* bare β-Si3N4 (10-10) surface, Br atom (bonded to H, and to Si of the surface) of intact adsorbed HBr, 0.76 nm⁻² coverage: r2SCAN ΔSCF on r2SCAN+rVV10 geometries (remark: not checked against measurements; at best metastable, as a reacted form is lower) initial-state term of ΔE_B(Br 3d5/2) relative to Br attached to H in HBr gas 2.61 eV